DFT results

formula; case; functional; remark; quadrupole interaction constant eQV_zz/h for zirconium-91 [MHz]; net spin within the atom's Voronoi cell [electrons]
baddeleyite (zirconium(IV) oxide); chlorine–magnesium defect pair (Cl_O–Mg_Zr), charge 0, spin 1/2, on the O site with 3 Zr at a mean 2.09 Å, about C1 symmetry, nucleus: Zr with 7 O at 2.05 to 2.33 Å, 2.15 Å from the atom with the most spin; DD-PBE0 on HSE06 geometries; this charge is never the stable one; 26.9; -0.010